Calculated properties

With a learned potential, on slabs that it relaxed and DFT didn't, we obtain for Sr16V12O39 (P1) an average surface energy of the equilibrium crystal shape from slabs relaxed with a machine-learned potential rather than DFT of 1.07 J/m², an area fraction of the dominant facet family in the Wulff shape (MLIP-relaxed slabs, no DFT relaxation) of 37 %, a flatness of the equilibrium crystal shape from slabs relaxed with a machine-learning potential rather than DFT of 1.29, a Wulff shape elongation (MLIP-relaxed slabs, no DFT relaxation) of 1.02 and an ECS sphericity from MLFF-relaxed slabs without DFT relaxation of 0.89.
Calculations on orthorhombic Ga3MnMg2 (Cmcm) with a learned potential, on slabs that it relaxed and DFT didn't yield an average surface energy of the equilibrium crystal shape from slabs relaxed with a machine-learned potential rather than DFT of 1.07 J/m², an area fraction of the dominant facet family in the Wulff shape (MLIP-relaxed slabs, no DFT relaxation) of 23 %, a flatness of the equilibrium crystal shape from slabs relaxed with a machine-learning potential rather than DFT of 1.1, a Wulff shape elongation (MLIP-relaxed slabs, no DFT relaxation) of 1.164 and an ECS sphericity from MLFF-relaxed slabs without DFT relaxation of 0.96.
Calculations on orthorhombic NiY2BaO5 (Immm) with a learned potential, on slabs that it relaxed and DFT didn't yield an average surface energy of the equilibrium crystal shape from slabs relaxed with a machine-learned potential rather than DFT of 1.20 J/m², an area fraction of the dominant facet family in the Wulff shape (MLIP-relaxed slabs, no DFT relaxation) of 38 %, a flatness of the equilibrium crystal shape from slabs relaxed with a machine-learning potential rather than DFT of 1.12, a Wulff shape elongation (MLIP-relaxed slabs, no DFT relaxation) of 1.02 and an ECS sphericity from MLFF-relaxed slabs without DFT relaxation of 0.92.
Calculations on tetragonal CuBa2O4 (I4/mmm) with a learned potential, on slabs that it relaxed and DFT didn't yield an average surface energy of the equilibrium crystal shape from slabs relaxed with a machine-learned potential rather than DFT of 0.708 J/m², an area fraction of the dominant facet family in the Wulff shape (MLIP-relaxed slabs, no DFT relaxation) of 36 %, a flatness of the equilibrium crystal shape from slabs relaxed with a machine-learning potential rather than DFT of 1.47, a Wulff shape elongation (MLIP-relaxed slabs, no DFT relaxation) of 1 and an ECS sphericity from MLFF-relaxed slabs without DFT relaxation of 0.90.
Calculations on Ti3Cu4 (I4/mmm) (face: (1 0 7)) with a learned potential, on slabs that it relaxed and DFT didn't yield an average surface energy of the equilibrium crystal shape from slabs relaxed with a machine-learned potential rather than DFT of 2.339 J/m², an area fraction of the dominant facet family in the Wulff shape (MLIP-relaxed slabs, no DFT relaxation) of 22 %, a flatness of the equilibrium crystal shape from slabs relaxed with a machine-learning potential rather than DFT of 1, a Wulff shape elongation (MLIP-relaxed slabs, no DFT relaxation) of 1, an ECS sphericity from MLFF-relaxed slabs without DFT relaxation of 0.97 and a Wulff area fraction of {107} from slabs relaxed with a machine-learned potential and not with DFT of 20 %.
With a learned potential, on slabs that it relaxed and DFT didn't, we obtain for LaCo5P3 (Cmcm) (face: (0 0 1)) an average surface energy of the equilibrium crystal shape from slabs relaxed with a machine-learned potential rather than DFT of 2.17 J/m², an area fraction of the dominant facet family in the Wulff shape (MLIP-relaxed slabs, no DFT relaxation) of 18 %, a flatness of the equilibrium crystal shape from slabs relaxed with a machine-learning potential rather than DFT of 1.002, a Wulff shape elongation (MLIP-relaxed slabs, no DFT relaxation) of 1.03, an ECS sphericity from MLFF-relaxed slabs without DFT relaxation of 0.97 and a Wulff area fraction of {001} from slabs relaxed with a machine-learned potential and not with DFT of 5 %.
With a learned potential, on slabs that it relaxed and DFT didn't, we obtain for tetragonal SnIn2ZnP4 (I-42m) an average surface energy of the equilibrium crystal shape from slabs relaxed with a machine-learned potential rather than DFT of 0.96 J/m², an area fraction of the dominant facet family in the Wulff shape (MLIP-relaxed slabs, no DFT relaxation) of 43 %, a flatness of the equilibrium crystal shape from slabs relaxed with a machine-learning potential rather than DFT of 1, a Wulff shape elongation (MLIP-relaxed slabs, no DFT relaxation) of 1.03 and an ECS sphericity from MLFF-relaxed slabs without DFT relaxation of 0.949.
With a learned potential, on slabs that it relaxed and DFT didn't, we obtain for tetragonal CuTiHf (P4/nmm) an average surface energy of the equilibrium crystal shape from slabs relaxed with a machine-learned potential rather than DFT of 2.20 J/m², an area fraction of the dominant facet family in the Wulff shape (MLIP-relaxed slabs, no DFT relaxation) of 32 %, a flatness of the equilibrium crystal shape from slabs relaxed with a machine-learning potential rather than DFT of 1.1, a Wulff shape elongation (MLIP-relaxed slabs, no DFT relaxation) of 1 and an ECS sphericity from MLFF-relaxed slabs without DFT relaxation of 0.97.
Calculations on trigonal HfLaSbO6 (P312) (face: (0 0 1)) with a learned potential, on slabs that it relaxed and DFT didn't yield an average surface energy of the equilibrium crystal shape from slabs relaxed with a machine-learned potential rather than DFT of 1.31 J/m², an area fraction of the dominant facet family in the Wulff shape (MLIP-relaxed slabs, no DFT relaxation) of 58 %, a flatness of the equilibrium crystal shape from slabs relaxed with a machine-learning potential rather than DFT of 1.2, a Wulff shape elongation (MLIP-relaxed slabs, no DFT relaxation) of 1, an ECS sphericity from MLFF-relaxed slabs without DFT relaxation of 0.94 and a Wulff area fraction of {001} from slabs relaxed with a machine-learned potential and not with DFT of 6 %.
Calculations on Mo9O26 (P2/c) with a learned potential, on slabs that it relaxed and DFT didn't yield an average surface energy of the equilibrium crystal shape from slabs relaxed with a machine-learned potential rather than DFT of 0.59 J/m², an area fraction of the dominant facet family in the Wulff shape (MLIP-relaxed slabs, no DFT relaxation) of 46 %, a flatness of the equilibrium crystal shape from slabs relaxed with a machine-learning potential rather than DFT of 2.06, a Wulff shape elongation (MLIP-relaxed slabs, no DFT relaxation) of 1.1 and an ECS sphericity from MLFF-relaxed slabs without DFT relaxation of 0.81.
Calculations on orthorhombic Nb2Ni4O9 (Pbcn) with a learned potential, on slabs that it relaxed and DFT didn't yield an average surface energy of the equilibrium crystal shape from slabs relaxed with a machine-learned potential rather than DFT of 1.39 J/m², an area fraction of the dominant facet family in the Wulff shape (MLIP-relaxed slabs, no DFT relaxation) of 38 %, a flatness of the equilibrium crystal shape from slabs relaxed with a machine-learning potential rather than DFT of 1.01, a Wulff shape elongation (MLIP-relaxed slabs, no DFT relaxation) of 1.02 and an ECS sphericity from MLFF-relaxed slabs without DFT relaxation of 0.94.
Calculations on tetragonal Hf3GeO8 (I-42m) with a learned potential, on slabs that it relaxed and DFT didn't yield an average surface energy of the equilibrium crystal shape from slabs relaxed with a machine-learned potential rather than DFT of 1.84 J/m², an area fraction of the dominant facet family in the Wulff shape (MLIP-relaxed slabs, no DFT relaxation) of 38 %, a flatness of the equilibrium crystal shape from slabs relaxed with a machine-learning potential rather than DFT of 1.11, a Wulff shape elongation (MLIP-relaxed slabs, no DFT relaxation) of 1 and an ECS sphericity from MLFF-relaxed slabs without DFT relaxation of 0.96.
With a learned potential, on slabs that it relaxed and DFT didn't, we obtain for Sr2Cu(BO3)2 (P21/c) an average surface energy of the equilibrium crystal shape from slabs relaxed with a machine-learned potential rather than DFT of 0.97 J/m², an area fraction of the dominant facet family in the Wulff shape (MLIP-relaxed slabs, no DFT relaxation) of 22 %, a flatness of the equilibrium crystal shape from slabs relaxed with a machine-learning potential rather than DFT of 1.14, a Wulff shape elongation (MLIP-relaxed slabs, no DFT relaxation) of 1.2 and an ECS sphericity from MLFF-relaxed slabs without DFT relaxation of 0.93.
Calculations on GdNiO3 (Pnma) (face: (1 0 1)) with a learned potential, on slabs that it relaxed and DFT didn't yield an average surface energy of the equilibrium crystal shape from slabs relaxed with a machine-learned potential rather than DFT of 1.70 J/m², an area fraction of the dominant facet family in the Wulff shape (MLIP-relaxed slabs, no DFT relaxation) of 54 %, a flatness of the equilibrium crystal shape from slabs relaxed with a machine-learning potential rather than DFT of 1.03, a Wulff shape elongation (MLIP-relaxed slabs, no DFT relaxation) of 1.03, an ECS sphericity from MLFF-relaxed slabs without DFT relaxation of 0.94 and a Wulff area fraction of {101} from slabs relaxed with a machine-learned potential and not with DFT of 0.00 %.
With a learned potential, on slabs that it relaxed and DFT didn't, we obtain for Ca4Fe3CrO10 (P21/c) an average surface energy of the equilibrium crystal shape from slabs relaxed with a machine-learned potential rather than DFT of 1.48 J/m², an area fraction of the dominant facet family in the Wulff shape (MLIP-relaxed slabs, no DFT relaxation) of 19 %, a flatness of the equilibrium crystal shape from slabs relaxed with a machine-learning potential rather than DFT of 1.02, a Wulff shape elongation (MLIP-relaxed slabs, no DFT relaxation) of 1.086 and an ECS sphericity from MLFF-relaxed slabs without DFT relaxation of 0.97.
With a learned potential, on slabs that it relaxed and DFT didn't, we obtain for CuV2O6 (P-1) an average surface energy of the equilibrium crystal shape from slabs relaxed with a machine-learned potential rather than DFT of 0.74 J/m², an area fraction of the dominant facet family in the Wulff shape (MLIP-relaxed slabs, no DFT relaxation) of 24 %, a flatness of the equilibrium crystal shape from slabs relaxed with a machine-learning potential rather than DFT of 1.31, a Wulff shape elongation (MLIP-relaxed slabs, no DFT relaxation) of 1.1 and an ECS sphericity from MLFF-relaxed slabs without DFT relaxation of 0.90.
With a learned potential, on slabs that it relaxed and DFT didn't, we obtain for tetragonal TiAlN2 (P4/mmm) (face: (0 0 1)) an average surface energy of the equilibrium crystal shape from slabs relaxed with a machine-learned potential rather than DFT of 1.82 J/m², an area fraction of the dominant facet family in the Wulff shape (MLIP-relaxed slabs, no DFT relaxation) of 61 %, a flatness of the equilibrium crystal shape from slabs relaxed with a machine-learning potential rather than DFT of 1.01, a Wulff shape elongation (MLIP-relaxed slabs, no DFT relaxation) of 1, an ECS sphericity from MLFF-relaxed slabs without DFT relaxation of 0.85 and a Wulff area fraction of {001} from slabs relaxed with a machine-learned potential and not with DFT of 26 %.
Calculations on tetragonal BiGa2As (I-42d) (face: (0 0 1)) with a learned potential, on slabs that it relaxed and DFT didn't yield an average surface energy of the equilibrium crystal shape from slabs relaxed with a machine-learned potential rather than DFT of 0.67 J/m², an area fraction of the dominant facet family in the Wulff shape (MLIP-relaxed slabs, no DFT relaxation) of 56 %, a flatness of the equilibrium crystal shape from slabs relaxed with a machine-learning potential rather than DFT of 1, a Wulff shape elongation (MLIP-relaxed slabs, no DFT relaxation) of 1.02, an ECS sphericity from MLFF-relaxed slabs without DFT relaxation of 0.94 and a Wulff area fraction of {001} from slabs relaxed with a machine-learned potential and not with DFT of 1.7 %.
Calculations on Zr4GeC2 (Cmcm) with a learned potential, on slabs that it relaxed and DFT didn't yield an average surface energy of the equilibrium crystal shape from slabs relaxed with a machine-learned potential rather than DFT of 2.198 J/m², an area fraction of the dominant facet family in the Wulff shape (MLIP-relaxed slabs, no DFT relaxation) of 45 %, a flatness of the equilibrium crystal shape from slabs relaxed with a machine-learning potential rather than DFT of 1.01, a Wulff shape elongation (MLIP-relaxed slabs, no DFT relaxation) of 1.06 and an ECS sphericity from MLFF-relaxed slabs without DFT relaxation of 0.92.
Calculations on hexagonal gadolinium indate (P63cm) (face: (1 1 10)) with a learned potential, on slabs that it relaxed and DFT didn't yield an average surface energy of the equilibrium crystal shape from slabs relaxed with a machine-learned potential rather than DFT of 1.33 J/m², an area fraction of the dominant facet family in the Wulff shape (MLIP-relaxed slabs, no DFT relaxation) of 66 %, a flatness of the equilibrium crystal shape from slabs relaxed with a machine-learning potential rather than DFT of 1, a Wulff shape elongation (MLIP-relaxed slabs, no DFT relaxation) of 1.6, an ECS sphericity from MLFF-relaxed slabs without DFT relaxation of 0.89 and a percentage of {1 1 10} surface area in the Wulff construction (slabs optimized with an ML potential, not DFT) of 1 %.
With a learned potential, on slabs that it relaxed and DFT didn't, we obtain for Zr3CoAs2 (Pnma) an average surface energy of the equilibrium crystal shape from slabs relaxed with a machine-learned potential rather than DFT of 1.83 J/m², an area fraction of the dominant facet family in the Wulff shape (MLIP-relaxed slabs, no DFT relaxation) of 29.1 %, a flatness of the equilibrium crystal shape from slabs relaxed with a machine-learning potential rather than DFT of 1.05, a Wulff shape elongation (MLIP-relaxed slabs, no DFT relaxation) of 1.03 and an ECS sphericity from MLFF-relaxed slabs without DFT relaxation of 0.95.
Calculations on trigonal NiAs2O6 (P-31m) with a learned potential, on slabs that it relaxed and DFT didn't yield an average surface energy of the equilibrium crystal shape from slabs relaxed with a machine-learned potential rather than DFT of 1.25 J/m², an area fraction of the dominant facet family in the Wulff shape (MLIP-relaxed slabs, no DFT relaxation) of 40 %, a flatness of the equilibrium crystal shape from slabs relaxed with a machine-learning potential rather than DFT of 1.6, a Wulff shape elongation (MLIP-relaxed slabs, no DFT relaxation) of 1 and an ECS sphericity from MLFF-relaxed slabs without DFT relaxation of 0.92.
Calculations on tetragonal RuNb (P4/mmm) with a learned potential, on slabs that it relaxed and DFT didn't yield an average surface energy of the equilibrium crystal shape from slabs relaxed with a machine-learned potential rather than DFT of 2.63 J/m², an area fraction of the dominant facet family in the Wulff shape (MLIP-relaxed slabs, no DFT relaxation) of 52.2 %, a flatness of the equilibrium crystal shape from slabs relaxed with a machine-learning potential rather than DFT of 1.04, a Wulff shape elongation (MLIP-relaxed slabs, no DFT relaxation) of 1 and an ECS sphericity from MLFF-relaxed slabs without DFT relaxation of 0.95.
With a learned potential, on slabs that it relaxed and DFT didn't, we obtain for monoclinic Cr3KS5 (C2/m) an average surface energy of the equilibrium crystal shape from slabs relaxed with a machine-learned potential rather than DFT of 0.78 J/m², an area fraction of the dominant facet family in the Wulff shape (MLIP-relaxed slabs, no DFT relaxation) of 29 %, a flatness of the equilibrium crystal shape from slabs relaxed with a machine-learning potential rather than DFT of 1.27, a Wulff shape elongation (MLIP-relaxed slabs, no DFT relaxation) of 1.04 and an ECS sphericity from MLFF-relaxed slabs without DFT relaxation of 0.91.
With a learned potential, on slabs that it relaxed and DFT didn't, we obtain for monoclinic V2Zn4O9 (P21) an average surface energy of the equilibrium crystal shape from slabs relaxed with a machine-learned potential rather than DFT of 0.90 J/m², an area fraction of the dominant facet family in the Wulff shape (MLIP-relaxed slabs, no DFT relaxation) of 39 %, a flatness of the equilibrium crystal shape from slabs relaxed with a machine-learning potential rather than DFT of 1.05, a Wulff shape elongation (MLIP-relaxed slabs, no DFT relaxation) of 1.02 and an ECS sphericity from MLFF-relaxed slabs without DFT relaxation of 0.928.
With a learned potential, on slabs that it relaxed and DFT didn't, we obtain for orthorhombic Ga3Fe3Mn2 (Pmmm) an average surface energy of the equilibrium crystal shape from slabs relaxed with a machine-learned potential rather than DFT of 1.79 J/m², an area fraction of the dominant facet family in the Wulff shape (MLIP-relaxed slabs, no DFT relaxation) of 52 %, a flatness of the equilibrium crystal shape from slabs relaxed with a machine-learning potential rather than DFT of 1.13, a Wulff shape elongation (MLIP-relaxed slabs, no DFT relaxation) of 1.04 and an ECS sphericity from MLFF-relaxed slabs without DFT relaxation of 0.94.
Calculations on monoclinic VTi2O5 (C2/c) with a learned potential, on slabs that it relaxed and DFT didn't yield an average surface energy of the equilibrium crystal shape from slabs relaxed with a machine-learned potential rather than DFT of 1.57 J/m², an area fraction of the dominant facet family in the Wulff shape (MLIP-relaxed slabs, no DFT relaxation) of 17 %, a flatness of the equilibrium crystal shape from slabs relaxed with a machine-learning potential rather than DFT of 1.069, a Wulff shape elongation (MLIP-relaxed slabs, no DFT relaxation) of 1.06 and an ECS sphericity from MLFF-relaxed slabs without DFT relaxation of 0.95.
Calculations on Sr3CaIr2O9 (P21/c) (face: (1 0 0)) with a learned potential, on slabs that it relaxed and DFT didn't yield an average surface energy of the equilibrium crystal shape from slabs relaxed with a machine-learned potential rather than DFT of 1.35 J/m², an area fraction of the dominant facet family in the Wulff shape (MLIP-relaxed slabs, no DFT relaxation) of 23 %, a flatness of the equilibrium crystal shape from slabs relaxed with a machine-learning potential rather than DFT of 1.067, a Wulff shape elongation (MLIP-relaxed slabs, no DFT relaxation) of 1.05, an ECS sphericity from MLFF-relaxed slabs without DFT relaxation of 0.96 and a Wulff area fraction of {100} from slabs relaxed with a machine-learned potential and not with DFT of 2 %.
Calculations on triclinic IrBaO5 (P-1) with a learned potential, on slabs that it relaxed and DFT didn't yield an average surface energy of the equilibrium crystal shape from slabs relaxed with a machine-learned potential rather than DFT of 0.40 J/m², an area fraction of the dominant facet family in the Wulff shape (MLIP-relaxed slabs, no DFT relaxation) of 23 %, a flatness of the equilibrium crystal shape from slabs relaxed with a machine-learning potential rather than DFT of 1.304, a Wulff shape elongation (MLIP-relaxed slabs, no DFT relaxation) of 1.18 and an ECS sphericity from MLFF-relaxed slabs without DFT relaxation of 0.90.
Calculations on monoclinic Zn2Sr2As3 (C2/m) with a learned potential, on slabs that it relaxed and DFT didn't yield an average surface energy of the equilibrium crystal shape from slabs relaxed with a machine-learned potential rather than DFT of 0.73 J/m², an area fraction of the dominant facet family in the Wulff shape (MLIP-relaxed slabs, no DFT relaxation) of 29 %, a flatness of the equilibrium crystal shape from slabs relaxed with a machine-learning potential rather than DFT of 1.04, a Wulff shape elongation (MLIP-relaxed slabs, no DFT relaxation) of 1.17 and an ECS sphericity from MLFF-relaxed slabs without DFT relaxation of 0.91.
Calculations on orthorhombic GaSr3P3 (Cmce) (face: (2 0 1)) with a learned potential, on slabs that it relaxed and DFT didn't yield an average surface energy of the equilibrium crystal shape from slabs relaxed with a machine-learned potential rather than DFT of 0.66 J/m², an area fraction of the dominant facet family in the Wulff shape (MLIP-relaxed slabs, no DFT relaxation) of 35 %, a flatness of the equilibrium crystal shape from slabs relaxed with a machine-learning potential rather than DFT of 1.04, a Wulff shape elongation (MLIP-relaxed slabs, no DFT relaxation) of 1.22, an ECS sphericity from MLFF-relaxed slabs without DFT relaxation of 0.856 and a Wulff area fraction of {201} from slabs relaxed with a machine-learned potential and not with DFT of 0.00 %.
With a learned potential, on slabs that it relaxed and DFT didn't, we obtain for ScAuAl (P-62c) an average surface energy of the equilibrium crystal shape from slabs relaxed with a machine-learned potential rather than DFT of 1.78 J/m², an area fraction of the dominant facet family in the Wulff shape (MLIP-relaxed slabs, no DFT relaxation) of 44 %, a flatness of the equilibrium crystal shape from slabs relaxed with a machine-learning potential rather than DFT of 1.132, a Wulff shape elongation (MLIP-relaxed slabs, no DFT relaxation) of 1 and an ECS sphericity from MLFF-relaxed slabs without DFT relaxation of 0.97.